{"compound": "As_Ga near the Al2O3/As-terminated GaAs(001) interface", "system": "distance 5.2 Å into GaAs from interface 2, As-terminated (001) lower face of GaAs meeting Al2O3, site coordinated by 4 As", "method": "TASK", "remark": "one site in one model; shallow levels aren't counted", "equilibrium trap charge state with the Fermi level at Ev of GaAs [e]": 2, "q(EF = E_CBM), GaAs [e]": 0.00}
{"compound": "interstitial H near the interface of pseudomorphic In0.5Ga0.5P on GaAs(001)", "system": "5.3 Å into the In0.5Ga0.5P from interface 1, bonded to 1 P at charge +1, bonded to 1 Ga at charge -1", "method": "TASK", "remark": "one site in one model; shallow levels aren't counted; its depth differs with its charge", "equilibrium trap charge state with the Fermi level at Ev of GaAs [e]": 1, "q(EF = E_CBM), GaAs [e]": -1}